Al2In6N5P3 in P1, cobalt atom occupying an aluminum lattice site (CoAl) (next to 1 N), sublattice concentration 1/4
functional: DFT (PBEsol)
remark: doubtful: it relaxed to a cell whose proportions differ from the given one's by over 8%
substitution energy: 1.84 eV

cubic antiperovskite AlLa3N, germanium atom occupying an aluminum lattice site (GeAl), sublattice concentration 1/8
functional: r²SCAN+SOC
substitution energy: -0.85 eV

CuYS2 in P2_12_12_1, antimony atom occupying a sulfur lattice site (SbS) (site 1 of 2), sublattice concentration 1/16
functional: DFT (PBEsol)
substitution energy: 3.25 eV

Ga2Ag2STe3 in C2, arsenic atom occupying a tellurium lattice site (AsTe) (site 1 of 2), sublattice concentration 1/12
functional: MACE-MPA-0 (machine-learned potential)
substitution energy: 0.77 eV

BiTl2ScS4 in P2/m, cadmium atom occupying a bismuth lattice site (CdBi), sublattice concentration 1/4
functional: r²SCAN+SOC
substitution energy: -0.21 eV

WMnBa2O6 in I4/mmm, tantalum atom occupying a tungsten lattice site (TaW), sublattice concentration 1/4
functional: mBEEF
remark: not the ground state; doubtful: it includes the strain energy of another functional's geometry
substitution energy: -1.99 eV

Ir5Sc2P2 in P4/mmm, silver atom occupying an iridium lattice site (AgIr) (14-fold site), sublattice concentration 1/20
functional: HSE06 hybrid DFT
substitution energy: 0.63 eV

ZnAuNi2 in P4/mmm, mercury atom occupying a zinc lattice site (HgZn), sublattice concentration 1/8
functional: DFT (PBEsol)
substitution energy: 1.07 eV

La2SiO5 in P21/c, Sc substituting for La (8-fold site), 1 in 8
functional: BLYP
remark: doubtful: it includes the strain energy of another functional's geometry
substitution energy: 1.44 eV

Al3Ga4InP8 in P-42m, antimony atom occupying a phosphorus lattice site (SbP) (next to 1 Al, 2 Ga and 1 In), sublattice concentration 1/16
functional: DFT (PBEsol)
substitution energy: 1.08 eV

Mo2AsP in P-6m2, tungsten atom occupying a molybdenum lattice site (WMo), sublattice concentration 1/18
functional: HSE06 hybrid DFT
remark: doubtful: it includes the strain energy of another functional's geometry
substitution energy: 0.63 eV

Au12Ba in C2/m, cadmium atom occupying a gold lattice site (CdAu) (site 2 of 3), sublattice concentration 1/24
functional: DFT (PBEsol)
substitution energy: -0.53 eV

Ru5Zr4Y in P4/mmm, hafnium atom occupying an yttrium lattice site (HfY), sublattice concentration 1/4
functional: DFT (PBEsol)
substitution energy: -0.62 eV

IrV6Ge in Pm-3, zinc atom occupying a germanium lattice site (Zn_Ge), sublattice concentration 1/4
functional: BEEF-vdW
substitution energy: 1.11 eV

TiCrAgS4 in P2/m, cadmium atom occupying a chromium lattice site (CdCr), sublattice concentration 1/4
functional: r²SCAN+rVV10
substitution energy: 2.56 eV

MoTaHf2Si2 in Pmc2_1, niobium atom occupying a tantalum lattice site (NbTa), sublattice concentration 1/4
functional: r²SCAN+D3(BJ)
substitution energy: -0.02 eV